formula  symmetry  case  method  result  lab value
CuAu-ordered Ga2PAs  P-4m2  -  GFN1-xTB (tight binding)  lowest ω_opt(Γ) (< 0 if imaginary) 75.25 1/cm  -
trigonal lanthanum yttrium oxide  P3m1, no. 156  at p = 5 GPa  PET-OMat-S (machine-learned potential)  lowest ω_opt(Γ) (< 0 if imaginary) 119.4 1/cm  -
CsKNiF6  F-43m  -  MACE-MPA-0 (machine-learned potential)  lowest ω_opt(Γ) (< 0 if imaginary) 41.95 1/cm  -
rhombohedral indium sulphide  R-3m, no. 166  +1.5% (0001) biaxial strain  r²SCAN+rVV10  lowest ω_opt(Γ) (< 0 if imaginary) -94.01 1/cm  -
orthorhombic hafnium dioxide  Pbcn, no. 60  -  DFT (PBEsol)  lowest ω_opt(Γ) (< 0 if imaginary) 103.0 1/cm; average high-frequency dielectric constant 4.729; directionally averaged long-wavelength refractive index 2.175  HfO2 (phase not stated): electronic permittivity 4 (refractive index squared), refractive index 2.08 (at 600 nm, 298 K)
Ta2MoLi  Fm-3m  -  DFT (PBEsol)  lowest ω_opt(Γ) (< 0 if imaginary) 106.0 1/cm  -
trigonal AgCuAl2  P-3m1, no. 164  -  DFT (PBE)  lowest ω_opt(Γ) (< 0 if imaginary) 108.9 1/cm  -
rhombohedral AlAg  R-3m, no. 166  -  DFT (PBE)  lowest ω_opt(Γ) (< 0 if imaginary) 122.3 1/cm  -
orthorhombic MnRuPtNi5  Immm, no. 71  -  PET-OMat-S (machine-learned potential)  lowest ω_opt(Γ) (< 0 if imaginary) 91.88 1/cm  -
chalcopyrite MgSiN2  I-42d  +2.25% biaxial strain in the (001) plane, other dimensions held  DFT (PBE)  lowest ω_opt(Γ) (< 0 if imaginary) 263.6 1/cm; average high-frequency dielectric constant 4.545  -
Zn2SeTe  P3m1  at 6 GPa  PW91  lowest ω_opt(Γ) (< 0 if imaginary) 31.35 1/cm  -
CuPt-ordered In2PAs  R3m, no. 160  -  DFT (PBEsol)  lowest ω_opt(Γ) (< 0 if imaginary) 46.37 1/cm  -